{"formula": "BaMg4Sn2", "sg": "P42/mnm, tetragonal", "xc": "r2SCAN", "reflectivity at 450 nm [%]": 58, "reflectivity at 550 nm [%]": 60, "reflectivity at 633 nm [%]": 57, "reflectivity at 650 nm [%]": 57}
{"formula": "HfZrCSb", "sg": "P-6m2, hexagonal", "xc": "r2SCAN", "reflectivity at 450 nm [%]": 44, "reflectivity at 550 nm [%]": 52, "reflectivity at 633 nm [%]": 58, "reflectivity at 650 nm [%]": 58}
{"formula": "CaAu11Sn", "sg": "C2/m, monoclinic", "xc": "r2SCAN", "reflectivity at 450 nm [%]": 52, "reflectivity at 550 nm [%]": 68, "reflectivity at 633 nm [%]": 74, "reflectivity at 650 nm [%]": 75}
{"formula": "CoPd6Cu", "sg": "P4/mmm", "xc": "r2SCAN", "reflectivity at 450 nm [%]": 64, "reflectivity at 550 nm [%]": 69, "reflectivity at 633 nm [%]": 71, "reflectivity at 650 nm [%]": 71}
{"formula": "Sc3RuGa2", "sg": "P4/mmm, tetragonal", "xc": "r2SCAN", "reflectivity at 450 nm [%]": 53, "reflectivity at 550 nm [%]": 57, "reflectivity at 633 nm [%]": 57, "reflectivity at 650 nm [%]": 57}
{"formula": "HfZn2Al3", "sg": "Cmmm, orthorhombic", "xc": "r2SCAN", "reflectivity at 450 nm [%]": 62, "reflectivity at 550 nm [%]": 60, "reflectivity at 633 nm [%]": 59, "reflectivity at 650 nm [%]": 59}
{"formula": "AmZnPO", "sg": "R-3m, rhombohedral", "xc": "r2SCAN", "reflectivity at 450 nm [%]": 29, "reflectivity at 550 nm [%]": 23, "reflectivity at 633 nm [%]": 24, "reflectivity at 650 nm [%]": 23}
{"formula": "Ta4Cr", "sg": "I4/m, tetragonal", "xc": "r2SCAN", "reflectivity at 450 nm [%]": 53, "reflectivity at 550 nm [%]": 51, "reflectivity at 633 nm [%]": 53, "reflectivity at 650 nm [%]": 54}
{"formula": "Ba2In2As2P", "sg": "C2/m, monoclinic", "xc": "r2SCAN+rVV10", "reflectivity at 450 nm [%]": 37, "reflectivity at 550 nm [%]": 33, "reflectivity at 633 nm [%]": 31, "reflectivity at 650 nm [%]": 30}
{"formula": "Y2AsTe", "sg": "P63/mmc, hexagonal", "xc": "r2SCAN+rVV10", "reflectivity at 450 nm [%]": 28, "reflectivity at 550 nm [%]": 32, "reflectivity at 633 nm [%]": 34, "reflectivity at 650 nm [%]": 34}
{"formula": "Ca4Pd2Ga3", "sg": "C2/m, monoclinic", "xc": "r2SCAN", "reflectivity at 450 nm [%]": 54, "reflectivity at 550 nm [%]": 65, "reflectivity at 633 nm [%]": 66, "reflectivity at 650 nm [%]": 66}
{"formula": "CeRhPbH2", "sg": "P63/mmc, hexagonal", "xc": "r2SCAN", "reflectivity at 450 nm [%]": 40, "reflectivity at 550 nm [%]": 31, "reflectivity at 633 nm [%]": 32, "reflectivity at 650 nm [%]": 33}
{"formula": "Li3Tl", "sg": "Fm-3m, cubic", "xc": "r2SCAN", "reflectivity at 450 nm [%]": 35, "reflectivity at 550 nm [%]": 77, "reflectivity at 633 nm [%]": 88, "reflectivity at 650 nm [%]": 88}
{"formula": "TaRhSi", "sg": "P21/m, monoclinic", "xc": "r2SCAN", "reflectivity at 450 nm [%]": 52, "reflectivity at 550 nm [%]": 56, "reflectivity at 633 nm [%]": 56, "reflectivity at 650 nm [%]": 56}
{"formula": "ordered Zr0.75Ti0.25", "sg": "P63/mmc, hexagonal", "xc": "r2SCAN", "reflectivity at 450 nm [%]": 61, "reflectivity at 550 nm [%]": 65, "reflectivity at 633 nm [%]": 62, "reflectivity at 650 nm [%]": 62}
{"formula": "Ag2Zn2Al3", "sg": "C2/m, monoclinic", "xc": "r2SCAN", "reflectivity at 450 nm [%]": 78, "reflectivity at 550 nm [%]": 77, "reflectivity at 633 nm [%]": 74, "reflectivity at 650 nm [%]": 74}